DFT results

compound	system	theory	remark	change in total energy upon N replacement at the stoichiometric interface, relative to N2 and O2 at 0 K, uncorrected [eV per N replaced]
wurtzite Al0.67Sc0.33N(0001) capacitor with short-circuited Mo(110) electrodes	8 cation planes thick, ordered alloy with zigzag chains of the rarer cation, bcc Mo strained to fit the film, abrupt single-domain model, with 1 N removed and 1 O added for each outermost cation at its top interface, polarized away from the top interface	LDA on r²SCAN+rVV10 geometries	not checked against measurements; includes any change in the interface's reconstruction	-2.22